Rh(111) clean surface, reaction F* + BF2* → BF3 (ligand's removal by a reducing agent's fragment; following BF3 → BF2* + F*; the grafted B is bonded to two Rh of the surface), 0.99 nm² cell / rev-vdW-DF2//r²SCAN+rVV10 (remark: not checked against measurements; its electronic state is in doubt; r2SCAN+rVV10's magnetism here may be an artefact) / ΔE to the non-interacting products (reaction energy): -0.78 eV / reaction energy to the adsorbed products, before desorption: -0.96 eV / E_des of the gaseous product: 0.18 eV
SiO2 on the (001) surface of Si0.75Ge0.25 constrained in plane to the silicon lattice, interstitial H (charge -1; 3.4 Å into the Si0.75Ge0.25 from the interface; nearest its centre are H at 0.0 Å, Si at 1.6 Å and Si at 2.4 Å) in a stack / PBEsol on HSE06 geometries (remark: atoms' shifts narrowly missed their lab check; one small model of the interface; the alloy is an ordered stand-in) / defect-induced initial-state ΔEB(Si 2p) for one atom at a distance of 4.4 Å from the defect center: -0.29 eV / defect-induced initial-state ΔEB(Ge 2p) for one atom at a distance of 4.4 Å from the defect center: -0.25 eV
InGaZnO4 (amorphous, clean surface), etch step CF4(g) → CF3 (on 1 O) + F (on 1 Ga and 1 Zn) (CF4 breaking its C-F bond), 1.16 nm² cell / r²SCAN+rVV10 (remark: one patch of a glass that a learned potential made) / calculated HOMO–LUMO gap of the thin slab before the step, including surface states: 1.92 eV / calculated thin-slab energy gap at the reaction saddle point, taking surface states into account: 1.89 eV / calculated E_gap (thin slab, incl. surface states, products adsorbed): 1.97 eV
N2O on the 0.25 ML fcc-O (2×2) precovered Ir(111) surface, coverage 0.98 per nm², reacted: split into N2 (on Ir) and O (on Ir), 1 N-O bond opened / r²SCAN+rVV10 (remark: not checked against measurements; other products may be lower) / reactive adsorption energy relative to the gas-phase molecule (negative = exothermic): -2.41 eV